Formula  Case  Functional  mag. moment on the TiH (atomic spheres, 8.8 fs) [μ_B]  mag. moment on the TiH (atomic spheres, 19.1 fs) [μ_B]  mag. moment on the TiH (atomic spheres, 29.49 fs) [μ_B]  mag. moment on the TiH (atomic spheres, 42.99 fs) [μ_B]  mag. moment on the TiH (atomic spheres, 60.99 fs) [μ_B]  mag. moment on the TiH (atomic spheres, 81.99 fs) [μ_B]
initially bare TiN(100), then modified (added H: 8.4 per nm²)  recoil ejection of TiH from the surface, kick along the outward normal to the group TiH as a whole, which has 4 Ti-N and 1 Ti-H bonds to the surface and whose Ti lies 2.78 Å below the highest atom, 0.71 nm² cell at 0 K, one trajectory after a recoil of 8.8 eV  r²SCAN molecular dynamics  0.00  0.98  1.40  1.72  1.98  2.05